formula & space group & system & method & result \\
\hline
C$_2$Mo$_3$N$_2$Nb & P3m1 & - & r²SCAN+D3(BJ) & DOS within ~0.2 eV of E$_F$ 0.267 states/eV per atom \\
indium monoantimonide (InSb) & Pmmn & uniaxially strained by -2.25% along [100] & PBE+D3(BJ) & DOS within ~0.2 eV of E$_F$ 0.409 states/eV per atom \\
1T-tantalum disulphide & - & - & PBE+D3(BJ) & DOS within ~0.2 eV of E$_F$ 0.473 states/eV per atom; average Fermi velocity 5.506 10⁵ m/s \\
ScTaSb2Cl2 & P2/m, no. 10 & cell parameters taken from ScTaAs2Cl2 & DFT-LDA & DOS within ~0.2 eV of E$_F$ 0.598 states/eV per atom \\